CuRh₅Ti₄ (No. 123), Ni_Cu, 1 in 4
functional: PET-OMat-S (machine-learned potential)
substitution energy: 0.31 eV